{"formula": "monoclinic Ca2N3V", "sg": "C2/c, monoclinic", "case": "(001) facet, 11.5 Å film", "xc": "PBE", "remark": "doubtful: it includes the strain energy of another functional's geometry", "surface energy σ [J/m^2]": 1.08}
{"formula": "monoclinic InLuO3", "sg": "C2/m, monoclinic", "case": "(100) facet, 17.5 Å film", "xc": "PBE", "surface energy σ [J/m^2]": 0.99}